formula; space group; theory; theoretical band gap [eV]
cubic LiPdGa2; No. 225; MS2; 0.0
monoclinic Sr6As3I2Cl; No. 12; GGA-PBEsol; 1.3